formula, system, functional, remark, ¹⁷O quadrupole coupling C_Q (eQV_zz/h) [MHz], asymmetry parameter of the nuclear quadrupole interaction
amorphous InGaZnO4 (cooled at 270 K/ps), "O atom (bonded to 1 In, 1 Ga and 1 Zn; 3.59 Å from the defect) at interstitial H (charge -1; as a hydroxyl; nearest metals Ga at 2.3 Å, Ga at 2.3 Å, Zn at 2.4 Å, Zn at 2.5 Å and In at 3.2 Å)", r²SCAN, "such values missed their lab check; a learned potential made the glass; metals trap two of the electrons, and in HSE06 such forms are almost never as stable as charge +1; includes a lasting rearrangement of the glass", 3.98, 0.86